Simulation summary

- monoclinic RhSiS [P2$_{1}$/c]: r²SCAN density 5.792 g/cm³, mean distance to the nearest neighbour 2.298 Å, lattice constant a 5.787 Å, lattice constant b 5.865 Å, lattice constant c 5.850 Å, β of the conventional cell 109.7 °
- PtS2F2 [C2/m]: r2SCAN+rVV10 density 5.264 g/cm³, mean distance to the nearest neighbour 1.965 Å, lattice constant a 7.185 Å, lattice constant b 3.131 Å, lattice constant c 8.797 Å, β of the conventional cell 108.6 °
- Y2TaNbO8 [P-1]: r²SCAN density 6.542 g/cm³, mean distance to the nearest neighbour 1.973 Å, lattice constant a 5.115 Å, lattice constant b 5.447 Å, lattice constant c 10.62 Å, mean distance from the Y site to its 8 nearest neighbours 2.367 Å
- rhombohedral Lu$_{6}$TeO$_{12}$ [R$\bar{3}$]: HSE06 density 9.196 g/cm³, mean distance to the nearest neighbour 2.072 Å, lattice constant a 9.660 Å, lattice constant c 9.180 Å, mean distance from the Lu site to its 6 nearest neighbours 2.259 Å
- orthorhombic GaCo$_{2}$Mg$_{2}$ [Immm]: GGA-PBEsol density 5.264 g/cm³, mean distance to the nearest neighbour 2.454 Å, lattice constant a 3.840 Å, lattice constant b 4.944 Å, lattice constant c 7.849 Å, mean distance from the Co site to its 10 nearest neighbours 2.595 Å
- rhombohedral FeCr$_{3}$Hf$_{2}$ [R$\bar{3}$m]: r²SCAN density 10.94 g/cm³, mean distance to the nearest neighbour 2.599 Å, lattice constant a 4.888 Å, lattice constant c 12.52 Å, mean distance from the Cr site to its 6 nearest neighbours 2.469 Å
- orthorhombic As$_{3}$InS$_{6}$ [Cmc2$_{1}$]: r²SCAN density 3.426 g/cm³, mean distance to the nearest neighbour 2.289 Å, lattice constant a 10.74 Å, lattice constant b 13.85 Å, lattice constant c 6.931 Å, mean distance from the As site to its 7 nearest neighbours 2.949 Å
- tetragonal AlCa$_{3}$O$_{4}$F [I4/mcm]: r²SCAN density 3.493 g/cm³, mean distance to the nearest neighbour 2.045 Å, lattice constant a 6.362 Å, lattice constant c 10.82 Å, mean distance from the Ca site to its first shell of neighbours 2.532 Å
- rhombohedral TlLaS$_{2}$ [R$\bar{3}$m]: r²SCAN density 5.761 g/cm³, mean distance to the nearest neighbour 3.001 Å, lattice constant a 4.275 Å, lattice constant c 22.25 Å, mean distance from the S site to its 6 nearest neighbours 3.098 Å
- tetragonal CoFeZrSi [P4$_{2}$22]: GGA-PBEsol density 7.575 g/cm³, mean distance to the nearest neighbour 2.464 Å, lattice constant a 6.016 Å, lattice constant c 5.672 Å, mean distance from the Zr site to its first shell of neighbours 2.729 Å
- orthorhombic Ni$_{2}$Sr$_{3}$O$_{5}$ [Immm]: r²SCAN density 5.599 g/cm³, mean distance to the nearest neighbour 2.100 Å, lattice constant a 3.557 Å, lattice constant b 3.787 Å, lattice constant c 20.27 Å, mean distance from the Ni site to its 4 nearest neighbours 1.910 Å
- zinc blende GaN, -2.4% uniaxial strain along [110]: GGA-PBEsol density 6.186 g/cm³, mean distance to the nearest neighbour 1.936 Å, shortest distance from N to its first shell of neighbours 1.936 Å, longest distance from N to its first shell of neighbours 1.945 Å, mean transverse strain 0.606 % [experimental value: unstrained GaN (zincblende, F-43m): density = 6.08 g/cm³]
- orthorhombic C$_{16}$H$_{8}$Te$_{3}$ [P2$_{1}$2$_{1}$2$_{1}$]: r2SCAN+D3(BJ) density 2.655 g/cm³, mean distance to the nearest neighbour 1.282 Å, lattice constant a 4.169 Å, lattice constant b 8.377 Å, lattice constant c 41.76 Å, mean distance from the Te site to its 2 nearest neighbours 2.061 Å
- hexagonal InB$_{5}$N$_{4}$P$_{2}$ [P$\bar{6}$m2]: r2SCAN+rVV10 density 2.851 g/cm³, mean distance to the nearest neighbour 1.753 Å, lattice constant a 3.037 Å, lattice constant c 20.92 Å, mean distance from the In site to its 3 nearest neighbours 1.753 Å
- monoclinic Au$_{4}$YLa$_{3}$Si$_{4}$ [C2/m]: r²SCAN density 8.556 g/cm³, mean distance to the nearest neighbour 2.733 Å, lattice constant a 18.34 Å, lattice constant b 4.338 Å, lattice constant c 7.518 Å, β of the conventional cell 114.2 °
- rhombohedral BiGaC [R$\bar{3}$m]: r2SCAN+rVV10 density 8.979 g/cm³, mean distance to the nearest neighbour 2.404 Å, lattice constant a 3.437 Å, lattice constant c 31.53 Å, mean distance from the C site to its 4 nearest neighbours 2.091 Å